Formula & Space group & System & Method & Remark & Result & expt. \\
\hline
tetragonal palladium oxide & - & - & PET-OMAD-S (machine-learned potential) & - & G$_{H}$ 33.99 GPa; E$_{Hill}$ 95.48 GPa; c$_{11}$ 212.8 GPa; c$_{12}$ 98.61 GPa; c$_{13}$ 162.7 GPa; c$_{33}$ 325.3 GPa & - \\
Sr$_{4}$Sb$_{2}$O & I4mm, tetragonal & - & rev-vdW-DF2 & - & calculated energy gap 0.93 eV & - \\
Al$_{4}$AsS$_{3}$ & I4/mmm, tetragonal & +3.6% uniaxial deformation along [001] & HSE06 & without LO-TO splitting & maximum zone-center phonon frequency (no LO-TO splitting) 310 cm^-1 & - \\
BaYIn$_{2}$ & P4/mmm, tetragonal & - & PET-OMAD-S (machine-learned potential) & - & V/N 30.6 Å³/atom & - \\
V2O5 & P-1 & at 6 GPa & HISS & - & calculated energy gap 3.98 eV & V2O5 (phase not stated): optical gap = 2.2 eV (undoped) \\
Ta2CrIr & P4/mmm & - & SevenNet-0 (machine-learned potential) & - & G$_{H}$ 40.70 GPa; E$_{Hill}$ 115.6 GPa; c$_{11}$ 284.3 GPa; c$_{12}$ 228.0 GPa; c$_{13}$ 213.7 GPa; c$_{33}$ 276.2 GPa & - \\
MgZn$_{2}$SSe$_{2}$ & Cm, monoclinic & lattice fixed to that of CdZn$_{2}$SSe$_{2}$ & HSEsol & - & calculated lowest direct bandgap 2.663 eV & - \\
Co$_{3}$Si$_{2}$ & R-3m, rhombohedral & - & r²SCAN & - & V/N 11.7 Å³/atom & - \\